DFT results

crystal	space group	case	method	remark	result
clean Cu(111)	-	reaction Hf(NEtMe)4 → C12H31HfN4* + H* (by C-H scission; Hf(NEtMe)4 = tetrakis(ethylmethylamido)hafnium) at a full inhibitor layer of acetic acid (bound by AcOH → C2H3O2* + ½ H2; 6.7 per nm²), supercell area of 1.48 nm²	optB88-vdW//r²SCAN+rVV10	not checked against measurements; the inhibitors move aside, over an unknown barrier	E_TS − E(separated reactants) 1.80 eV; ΔE‡ (from the adsorbed state) 2.61 eV; ΔE_TS = E_TS(with inhibitor) − E_TS(without inhibitor), best site on each surface 2.73 eV
I atom loss from gaseous SiClBrI₂ to form SiClBrI	-	-	CCSD(T)//ωB97X-D3(BJ)	not checked against measurements	bond cleavage energy at 0 K 2.90 eV
TiN(111), with a full layer of NH in the places of the next N	-	band of the antisymmetric Ti-N stretch of NH bonded to three Ti (mixed with the skeletal bend at NH bonded to three Ti; 6 modes per cell), 0.9 nm² cell	r²SCAN+rVV10	an idealized termination; less sure, as it couples to atoms that were held	relative contribution of the named vibration to the band 52 %
a-InGaZnO₄ model prepared by cooling at 270 K/ps	-	O atom (bonded to 2 In, 1 Ga and 1 Zn at 1.86 to 2.43 Å), melt-quench model no. 7, without defects	HSE06 on r²SCAN geometries	such values missed their lab check; a learned potential made the glass	oxygen-17 quadrupolar coupling C_Q -3.72 MHz
Si-N cleavage reaction in the SiN_x wet etch by aqueous HF (model cluster Si(OH)₃-NHSi(OH)₃)	-	associative attack at 1 molar etchant, with 3 more water molecules included explicitly	ωB97M-V/SMD//B3LYP-D4	this method missed its lab check	electronic energy change on forming the reactant complex from the isolated reactants -49.9 kJ/mol; electronic energy of the Si–F bond-forming first transition state with respect to the separated reactants -33.7 kJ/mol; ΔE_elec of the intermediate (adduct) vs. separated reactants -94.7 kJ/mol; electronic energy of the second transition state (Si–N bond breaking) with respect to the isolated reactants -75.2 kJ/mol; electronic energy change from the isolated reactants to the product complex -107.1 kJ/mol
antipolar orthorhombic Pbca ZrO₂ with a germanium cation fraction of 6.25%	-	epitaxial constraint: polar phase (001), biaxial strain -2%, orientation of lowest energy for this phase, 1 SQS, Zr₃₀Ge₂O₆₄	DFT (LDA)	not checked against measurements	shortest cell edge in the pseudocubic setting 4.898 Å; intermediate-length cell edge in the pseudocubic setting 5.070 Å; length of the longest pseudocubic cell edge 5.123 Å
gas-phase dissociation dmp⁺ (rearranged) → (CH3)2NCH2CH2⁺ (rearranged) + CH2	-	parent molecule: 3-dimethylaminopropyl radical	ωB97M-V//ωB97X-D3(BJ)	not checked against measurements	dissociation energy at 0 K 3.94 eV
calcium-doped wurtzite ZnO (4.17% of cation sites)	-	fully relaxed, one Zn₄₆Ca₂O₄₈ SQS, uniform switching through the layered hexagonal (P6_3/mmc) structure	r²SCAN+rVV10	-	mean anion–cation relative displacement 1.239 Å; average dynamical charge per anion along the switching path -2.00 e
gas-phase dissociative electron attachment e⁻ + TiCpBr2 → TiCpBr⁻ + Br	-	-	r²SCAN-D4//ωB97X-D3(BJ)	not checked against measurements; a ground state's spin is unsure	thermochemical reaction threshold ΔE(0 K) 3.14 eV
gas-phase reaction Ir(acac)(COD) + Si₂H₆ → Ir(SiH₃)₂(acac)(COD)	-	acac: acetylacetonate, cod: 1,5-cyclooctadiene	PW6B95-D3(BJ)//ωB97X-D3(BJ)	the same calculation in ωB97M-V missed its lab check on transition metals' reaction enthalpies	ΔH of reaction at 298 K -74.2 kJ/mol
anatase TiO₂ co-doped with 1 Mg and 2 Ta on Ti sites per 8 formula units	-	minimum-energy configuration among those examined, no residual stress, sp. gr. Cm	r²SCAN+rVV10	not checked against measurements	largest oxygen shift from the ideal position 0.15 Å
wurtzite Al0.67Sc0.33N with Mg on 8.33% of the cation sites and Si on 8.33% of the cation sites	-	stress-free, one quasi-random Al24Sc16Si4Mg4N48 cell, single domain	DFT-PBEsol	not checked against measurements	piezoelectric modulus e33 2.83 C/m2; piezoelectric modulus e31 -0.75 C/m2; piezoelectric modulus e15 -0.26 C/m2; piezoelectric stress constant e31,f of a clamped thin film -2.94 C/m2
amorphous In-Ga-O with In:Ga = 1:5	-	O atom (bonded to 3 Ga; 3.36 Å from the defect) at interstitial H (charge +1; as a hydroxyl; nearest metals Ga at 2.3 Å, Ga at 2.6 Å, Ga at 2.6 Å, Ga at 2.7 Å and Ga at 2.9 Å)	HSE06 on r²SCAN geometries	such values missed their lab check; a learned potential made the glass	oxygen-17 quadrupolar coupling C_Q 5.32 MHz
amorphous SiO₂ with a methylated surface, used as a model of SiOCH, having 2.8 Si-CH₃ and 1.4 OH per square nanometer	-	reaction O-H* + Ru(dmpd)2 → O-Ru(dmpd)* + Hdmpd (Ru(dmpd)2 = bis(2,4-dimethylpentadienyl)ruthenium) at a full inhibitor layer of (dimethylamino)trimethylsilane (bound by SiMe3(NMe2) + H* → SiC3H9* + C2H7N; 0.7 per nm²), in-plane cell area 1.45 nm², pressure of the gas 10 Pa	transition-state theory on HSE06-D3(BJ)//r²SCAN+rVV10	not checked against measurements; one patch of a glass that a learned potential made; the slab may have a lower form; with estimated vibrations	Arrhenius E_a of the reaction from the adsorbed state at 250 °C 1.69 eV; log10(k/s⁻¹) from the adsorbed state at 250 °C -2.3; base-10 logarithm of the reverse rate coefficient in s⁻¹ at 250 °C 7.8; log10 γ (γ = reaction probability per collision) at 250 °C -15.1
bare a-HfO₂	-	reaction HfCl4 → HfCl3* + Cl*, in-plane cell area 1.19 nm², pressure of the gas 10 Pa	transition-state theory on HSE06-D3(BJ)//r²SCAN+rVV10	r2SCAN+rVV10 missed its lab check on sticking probabilities; an unconfirmed saddle; one patch of a glass that a learned potential made; other bonds change too; the adsorbed molecule has a nearly broken bond; the product can fall back, so it assumes a further step that takes 1 s; with estimated vibrations	base-10 logarithm of the per-site net rate in s⁻¹ at 150 °C, assuming no competing reactions 3.4; base-10 logarithm of the per-site net rate in s⁻¹ at 250 °C, assuming no competing reactions 2.8; base-10 logarithm of the per-site net rate in s⁻¹ at 350 °C, assuming no competing reactions 2.4; base-10 logarithm of the per-site net rate in s⁻¹ at 450 °C, assuming no competing reactions 2.0
one Ru adatom on Ru(0001) with substitutional Cr at x = 0.25 in the first atomic layer	-	-	RPBE	not checked against measurements; functionals disagree on its spin; the added element's arrangement is assumed	ΔE_hop, easy direction 0.597 eV
organosilicate glass (SiCOH) with two methyl groups to three Si (modelled as Si27C18O45H54)	-	reaction Si-CH3 + H2 → Si-H + CH4 of one molecule with one Si-CH3 bond, at one 1.83 Å bond picked as typical, with the attacked Si bonded to 3 O and 1 C, and the leaving C to 3 H and 1 Si at angles of 109°, 111° and 112° to the bond	transition-state theory on r²SCAN+rVV10	not checked against measurements; the glass is a bond-switching model; other bonds change too; no tunnelling or back reaction	log₁₀ A (pre-exponential factor A in s⁻¹, with zero-point correction, 25 °C) 9.9; log₁₀ of the elementary-step rate constant in s⁻¹ once the molecule has reached the bond, at 400 °C -12.6; decadic logarithm of the rate in s⁻¹, normalised per bond, with the dissolved molecules in equilibrium with 1 bar of gas at 400 °C -16.2; log₁₀ A (pre-exponential factor A in s⁻¹, with zero-point correction, 400 °C) 10.0; log₁₀ of the elementary-step rate constant in s⁻¹ once the molecule has reached the bond, at 900 °C -3.1; decadic logarithm of the rate in s⁻¹, normalised per bond, with the dissolved molecules in equilibrium with 1 bar of gas at 900 °C -6.5
the reaction IrCp(CO)2* + O* → Ir(cyclo[CCHCHCHCH])(CO)2* + OH* on Ir(211)	-	-	harmonic transition-state theory on rev-vdW-DF2	this method missed its lab check on barriers; a pose with a barely broken bond is lower	200 °C forward rate constant per site at unit coverages, log10(k/s⁻¹) -8.4; 300 °C forward rate constant per site at unit coverages, log10(k/s⁻¹) -4.7; 400 °C forward rate constant per site at unit coverages, log10(k/s⁻¹) -2.0
amorphous In-Zn oxide (In:Zn = 1:3)	-	H atom (neighbours Zn at 1.71 Å (which has 4 O), Zn at 1.76 Å (3 O); nearest O at 2.65 and 2.70 Å) at interstitial H (charge -1; as H on metal; nearest metals Zn at 1.7 Å, Zn at 1.8 Å, In at 2.7 Å, Zn at 2.7 Å and Zn at 2.9 Å)	LAK on r²SCAN geometries	such values missed their lab check, which had only other elements; a learned potential made the glass; usually not the lowest form at this charge	²H C_Q 0.041 MHz; asymmetry η_Q of the quadrupole coupling tensor 0.67
polar orthorhombic ZrO₂	-	aluminum-on-zirconium substitution (AlZr)	r²SCAN with HSE06 band edges	a further charge may be stable; this method missed its lab check	most positive thermodynamically stable charge state 1 e; lowest thermodynamically stable charge state -1 e
N-covered Ge(100) at 6.3 N atoms/nm², starting from the clean p(2×2) buckled-dimer surface	-	reaction N(g) → N(surface), cell area 1.28 nm²	RPBE//r²SCAN+rVV10	r2SCAN+rVV10 missed its lab check on metals; a rebuilt layer, which a real surface needn't reach	mean differential reaction energy over the range from zero to this coverage -4.53 eV
the gas-phase oxidative addition NbCp(CO)3 + HCl → NbHCpCl(CO)3	-	-	PW6B95-D3(BJ)//ωB97X-D3(BJ)	the same calculation in ωB97M-V missed its lab check on transition metals' reaction enthalpies	ΔH of reaction at 298 K -160.5 kJ/mol
bare TiSi₂ (C54) (001)	-	tricarbonyl(trimethylenemethane)ruthenium adsorbed on a full inhibitor layer of trimethoxy(propyl)silane (bound by Si(nPr)(OMe)3 → SiC5H13O2* + CH3O*; 1.3 per nm²), in-plane cell area 1.57 nm², pressure of the gas 10 Pa	transition-state theory on rev-vdW-DF2//r²SCAN+rVV10	not checked against measurements; the slab has a lower form; with estimated vibrations	log10(equilibrium coverage) of the molecularly adsorbed species at 250 °C, as a fraction of sites and with reactions neglected -9.7
N on O's site in amorphous In-Ga-Zn oxide (In:Ga:Zn = 4:2:3)	-	-	DFT-HSE06	a learned potential made the glass; not checked against measurements, and a related check on crystals missed; the sites that gave a value needn't be typical	SD over sites of the energy of incorporation from ½N₂ into an existing oxygen vacancy (charge +2 before, -1 after, Fermi level at the conduction band edge) 0.80 eV
gas-phase reaction HfCl3(NMe2) → HfCl2(NMe2) + Cl	-	-	ωB97M-V//PBE0-D3(BJ)	not checked against measurements	bond dissociation enthalpy (BDE) at 298 K 513.9 kJ/mol; reaction free energy at 298 K and 1 bar 475 kJ/mol; reaction free energy at 500 K and 1 bar 447 kJ/mol; reaction free energy at 700 K and 1 bar 420 kJ/mol
clean silicon (001) 2×1 surface with one carbon atom just beneath the site	-	reaction SiH3CH3(g) → SiH2CH3* + H* (dissociative adsorption) at the two atoms of one dimer (bare Si and bare Si), surface supercell of 2.36 nm²	transition-state theory on HSE06-D3(BJ)//r²SCAN+rVV10	r2SCAN+rVV10 missed its lab check on barriers	log₁₀ of the first-order rate constant for reaction from the adsorbed state, in s⁻¹, at 800 °C 10.4; log₁₀ of the first-order rate constant for reaction from the adsorbed state, in s⁻¹, at 1000 °C 10.6
amorphous In-Ga-Zn oxide (In:Ga:Zn = 5:1:6)	-	In atom (bonded to 4 O; to 5 O without the defect; 2.25 Å from the defect) at an O vacancy (charge +2; the missing O was bonded to 4 In; nearest metals In at 1.7 Å, In at 2.1 Å, In at 2.3 Å, In at 2.5 Å and Zn at 3.2 Å)	DFT-r2SCAN	not checked against measurements; a learned potential made the glass; includes a lasting rearrangement of the glass; without the cell's charged background, about 0.2 eV higher per unit of positive charge; with the core hole its sign may differ	In 1s XPS binding energy shift (initial-state approximation) referenced to the mean of all In sites in the defect-free film 0.51 eV; initial-state ΔBE(In 1s) vs. the same atom without the defect 0.34 eV
wz-AlN:B,La with 12.5% B and 12.5% La as percentages of all cation sites	-	0 GPa, Al₃₆B₆La₆N₄₈ quasirandom supercell, single configuration, one polar domain	DFT-r2SCAN	not checked against measurements	stiffness matrix element C11 230 GPa; stiffness matrix element C12 100 GPa; stiffness matrix element C13 108 GPa; stiffness matrix element C33 286 GPa; stiffness matrix element C44 80 GPa
reaction SiI₂CH₂CHCH₂* → CH₂CHCH₂* + SiI₂* on Si-terminated IrSi(011) (axes b < a < c)	-	-	rev-vdW-DF2	this method missed its lab check	E_TS − E_IS, with the adsorbed reactant as initial state 1.28 eV
2H-WSe₂	P6₃/mmc	arsenic-on-selenium substitution (AsSe), under the most favourable growth conditions for the dopant, Δμ_As = 0 eV and Δμ_Se = -0.78 eV relative to the elemental phases	r²SCAN+rVV10 with HSE06 band edges	not checked against measurements	formation energy at the VBM for charge state -1 1.05 eV; formation energy with the Fermi level at midgap 0.30 eV
O vacancy close to the interface between SiO₂ and the underlying Si₃N₄	-	2-coordinated site (all Si) in amorphous SiO₂, 5.2 Å away from interface 2	DFT-HSE06	one site in one model	total spin moment in charge state 0 0.00 μ_B; smallest Si-Si interatomic distance across the vacant site (charge state 0) 2.43 Å
ordered Hf₀.₅Zr₀.₅O₂	Pc	vacant zirconium site (VZr), total magnetic moment 1 μB for q = -3 and 0 μB for q = -4, metastable configuration at q = -4	DD-r²SCAN	one charge is never the lowest (negative U); the host also self-traps holes; such barriers missed their lab check, and real ones can be far lower	E_b (Marcus), hole capture, q = -4 0.06 eV